Q: What does HSE06 give for the point defect Ag$_{\mathrm{Cl}}$[0] (5-fold site) in CsAgCl$_3$ [I4/mmm] (40-atom cell)?
A: The electronic density of states near the Fermi level (within about 0.4 eV) is 0.212 states/eV per atom.

Task: estimate the r2SCAN result for the point defect V$_{\mathrm{Ge}}$[0] (5-fold site) in BaMg$_4$Ge$_3$ [P4/mmm] (32-atom cell).
Answer: electronic density of states near the Fermi level (within about 0.4 eV) 0.139 states/eV per atom